First-principles data

AgCd2GaSe2S2 (Cm, monoclinic) by GW (G0W0 from r2SCAN) → computed minimum direct band gap 1.15 eV, QP weight at the VBM 0.75, QP weight at the CBM 0.78, bandgap calculated with spin–orbit coupling (SOC) 1.13 eV, computed direct band gap with SOC 1.13 eV